{"formula": "CrMg6", "sg": "Fm-3m, #225", "xc": "PET-OMat-S (machine-learned potential)", "remark": "not the ground state", "E_f [eV atom⁻¹]": 0.25}
{"formula": "Na2Li2MoO4", "sg": "C2/m, #12", "xc": "DFT-HSE06", "remark": "doubtful: it includes the strain energy of another functional's geometry", "E_f [eV atom⁻¹]": -1.82}